BEEF-vdW gives a neutral C-on-Ge antisite (site 2 of 3) in Ge3Si6C (Imm2) (50-atom cell) a density of states within about 0.4 eV of the Fermi energy of 0.056 states/eV per atom.